Computed values

We ran RPBE//rev-vdW-DF2 on the reaction Ir(MeCp)(cod)(g) + 51/10 N2H4(g) → Ir(s) + 51/5 HCN(g) + 7 H2(g) + 19/5 CH4(g) (cod: 1,5-cyclooctadiene) (remark: this method missed its lab check, putting depositions too far uphill) and found that its reaction energy (electronic) is 5.53 eV, its Gibbs free energy of reaction at 200 °C and 1 bar partial pressure of each gas is -7.67 eV, its Gibbs free energy of reaction at 300 °C and 1 bar partial pressure of each gas is -9.88 eV and its Gibbs free energy of reaction at 400 °C and 1 bar partial pressure of each gas is -12.11 eV. We ran r2SCAN+rVV10//rev-vdW-DF2 on the reaction MoO2(acac)2(g) + Al(CH3)3(g) → Mo(s) + Al(acac)(CH3)2(g) + 1/2 CH3C(O)CHCCH2(g) + 7/2 HCHO(g) (acac: acetylacetonate) (remark: this method missed its lab check, putting depositions too far uphill) and found that its reaction energy (electronic) is 4.61 eV, its Gibbs free energy of reaction at 200 °C and 1 bar partial pressure of each gas is 2.09 eV, its Gibbs free energy of reaction at 300 °C and 1 bar partial pressure of each gas is 1.62 eV and its Gibbs free energy of reaction at 400 °C and 1 bar partial pressure of each gas is 1.16 eV.